Computed values

crystal; system; method; remark; result
the aqueous cleavage of the B-O bond of [B(OH)F2-OSiH3]⁻ (a cluster model of borosilicate glass) by acid hydrolysis with H3O⁺; 3 further explicit waters, etchant at 1 mol/L, dissociative path; ωB97M-V/C-PCM//B3LYP-D4; "this method missed its lab check; rough, as its top isn't a saddle"; "ΔG‡(25 °C, largest rise from reactants or any earlier minimum) 44.5 kJ mol⁻¹; log10(k_Eyring/s⁻¹) per bond at 25 °C with 1 mol/L etchant 5.0"
aqueous cleavage of the Si-O bond of Si(OH)2-O in the ring Si(OH)2O(Si(OH)2O) (a cluster model of strained SiO2) by water (helped by H3PO4); 3 further explicit waters, etchant at 1 mol/L, associative path; r²SCAN-D4/SMD//B3LYP-D4; this method missed its lab check; "ΔG‡(25 °C, largest rise from reactants or any earlier minimum) 20.6 kJ mol⁻¹; log10(k_Eyring/s⁻¹) per bond at 25 °C with 1 mol/L etchant 9.2"
the aqueous cleavage of the Si-O bond of Si(OSiH3)2(OH)-OSiH3 (a cluster model of SiO2) by two HF; 3 further explicit waters, etchant at 1 mol/L, its parts already together, associative path; LC-ωPBE-D3(BJ)/SMD//B3LYP-D4; this method missed its lab check; "ΔG‡(25 °C, largest rise from reactants or any earlier minimum) 69.4 kJ mol⁻¹; log10 of the Eyring rate constant per bond (s⁻¹) at 25 °C and 1 M preassociated etchant 0.6"
the aqueous cleavage of the Ge-H bond of Ge(OH)3-H by OH⁻; 3 further explicit waters, etchant at 1 mol/L, associative path; PBE0-D3(BJ)/SMD//B3LYP-D4; "this method missed its lab check; ωB97M-V's barriers for Ge and SiGe are far above those from measured etch rates"; "ΔG‡(25 °C, largest rise from reactants or any earlier minimum) 86.8 kJ mol⁻¹; log10(k_Eyring/s⁻¹) per bond at 25 °C with 1 mol/L etchant -2.4"